Computed values

Task: estimate the r2SCAN-D4//ωB97X-D3(BJ) result for the gas-phase dissociative ionization e⁻ + ScCl2Br → ScCl2⁺ + Br + 2 e⁻ (remark: not checked against measurements).
Answer: thermochemical threshold energy at 0 K 11.58 eV

Q: What does r2SCAN+SOC + Boltzmann transport with a constant relaxation time give for C40 HfSn2 (relaxed using the r2SCAN functional) (remark: the same calculation in r2SCAN missed its lab check on Hall coefficients for a constant mean free path; the mean Hall coefficient's sign depends on the scattering that is assumed)?
A: The ordinary weak-field Hall coefficient at 295 K (negative if electron-like) (field along a) is -1.77 ×10⁻¹⁰ m³/C, the ordinary weak-field Hall coefficient at 295 K (negative if electron-like) (field along c) is -1.04 ×10⁻¹⁰ m³/C and the ordinary weak-field Hall coefficient at 295 K (negative if electron-like) (averaged over directions) is -1.53 ×10⁻¹⁰ m³/C.

Task: estimate the ωB97M-V//ωB97X-D3(BJ) result for the gas-phase release of a singly charged hydrogen cation from GaH2(NH2)⁺ to form GaH(NH2) (remark: not checked against measurements).
Answer: dissociation energy at 0 K 7.76 eV

Q: What does r2SCAN-D4//ωB97X-D3(BJ) give for the gas-phase dissociative ionization e⁻ + VO(OMe)2 → V(OMe)2 + O⁺ + 2 e⁻ (remark: not checked against measurements)?
A: The thermochemical threshold energy at 0 K is 20.11 eV.

Task: estimate the r2SCAN molecular dynamics result for the recoil ejection of Si(NH2) from the surface of β-Si3N4(10-10) with surface densities of 4.5 nm⁻² for NH2 and 4.5 nm⁻² for NH (individual trajectory after a 18.95 eV surface-normal kick toward the vacuum on Si(NH2) as a whole, linked to the slab by 3 Si–N bonds, its Si located 2.23 Å below the uppermost atom, 1.32 nm² cell at 0 K).
Answer: gain in potential energy (at 65.93 fs) 13.70 eV, gain in potential energy (at 79.98 fs) 14.79 eV and gain in potential energy (at 96.18 fs) 14.42 eV

Task: estimate the r2SCAN+rVV10 result for a 6-atom Ir cluster on α-cristobalite SiO2(101) with 4.9 Si-CH3 per nm² (lowest form found, unreacted with the surface) (remark: this method missed its lab check; rests on an intact structure that is metastable against reacting with the surface).
Answer: binding energy per atom against isolated adatoms (positive if bound) 3.57 eV, energy to detach one atom as an isolated adatom 5.03 eV, energy per atom relative to the bulk metal 3.38 eV, binding energy per atom against free atoms (positive if bound) 4.20 eV, energy to split into adsorbed clusters of 4 and 2 atoms 4.74 eV and energy to split into adsorbed clusters of 3 and 3 atoms 5.07 eV

Q: What does ωB97M-V//r2SCAN+rVV10 give for the reaction O-H* + HfCl4 → O-HfCl3* + HCl on a-InGaZnO4 (6.9 OH/nm²) (lateral cell area: 1.16 nm²) (remark: r2SCAN+rVV10 missed its lab check on barriers; includes a rearrangement of the surface; one patch of a glass that a learned potential made; the adsorbed molecule has a nearly broken bond; the slab has a lower form)?
A: The activation barrier (from the adsorbed state) is 1.67 eV.

Q: What does r2SCAN give for the asymmetric 73° grain boundary (1 0 -1)/(2 -1 -9) in D023 Al3Zr (remark: not checked against measurements)?
A: The grain boundary energy is 1.16 J/m².